DFT results

formula & space group & method & result \\
\hline
Cs₄Cu₃F₁₀ & C2, No. 5 & r²SCAN & Js 0.11 T \\
Eu₃(BH₄)₃(BO₃) & Cmc2₁, No. 36 & r²SCAN & Js 1.03 T \\
Y3Zn3Sn2 & Cmcm & r²SCAN & Js 0.090 T; DOS spin polarization at EF 25 % \\
BiCr₂WO₈ & Cmmm, No. 65 & r²SCAN+U & Js 0.022 T; DOS spin polarization at EF -1 % \\
Ag4MgF7 & C2/m & r²SCAN & Js 0.073 T; DOS spin polarization at EF -77 % \\
Fe₃PdP₄ & Pm, No. 6 & r²SCAN & Js 0.057 T; DOS spin polarization at EF 27 % \\
Fe₇O₈ & P1̄, No. 2 & r²SCAN+U & Js 0.29 T \\
Ni3Pt2Cu & C2/m & r²SCAN & Js 0.47 T; DOS spin polarization at EF -71 % \\
CrGeTe₆ & C2/m, No. 12 & r²SCAN+rVV10 & Js 0.13 T; DOS spin polarization at EF 12 % \\
Fe₄Ti₂O₉ & P1̄, No. 2 & r²SCAN+U & Js 0.60 T \\
Mn₆Ge₅ & C2/m, No. 12 & r²SCAN & Js 0.11 T; DOS spin polarization at EF 8 % \\
Fe₄RhPd₅ & C2/m, No. 12 & r²SCAN & Js 1.32 T; DOS spin polarization at EF -65 % \\
SrLaNiTaO₆ & Cm, No. 8 & r²SCAN+U & Js 0.037 T \\
RuZn₃ & I4/mmm, No. 139 & r²SCAN & Js 0.10 T; DOS spin polarization at EF 3 % \\
NiFe5O8 & C2/m & r²SCAN+U & Js 0.47 T \\
CsNiInCl₆ & P312, No. 149 & r²SCAN+U+rVV10 & Js 0.085 T \\